Formula & Case & Theory & Length of the new Ge-H bond in the product [Å] \\
\hline
dimerized Ge(100)-(2×1) with one terminal Ge-F bond per dimer atom & etch step (*Ge)2GeF2 + H(g) → (*Ge)GeHF2 + *Ge• (H• breaking the Ge-Ge back bond; once the site has reacted with 1 F2), 1.28 nm² surface cell & r2SCAN+rVV10 & 1.52 \\